Simulation summary

| crystal | space group | system | theory | work function Φ [eV] |
|---|---|---|---|---|
| (100) AlAu surface | P21/m, monoclinic | 12.8 Å slab | GGA-PBE | 4.34 |